Simulation summary

rhombohedral Sc8As3Te4S (R-3m, rhombohedral), neutral antisite tellurium on the arsenic sublattice, 32-atom cell by HSE03 → D(E) averaged from about 0.4 eV below to about 0.4 eV above E_F 0.401 states/eV per atom
PdSc2Si2, (100) thin film, about 13 Å thick (on the ordered crystal's own axes), with Mg for the outermost Sc by HISS → D(E) averaged from about 0.2 eV below to about 0.2 eV above E_F 0.385 states/eV per atom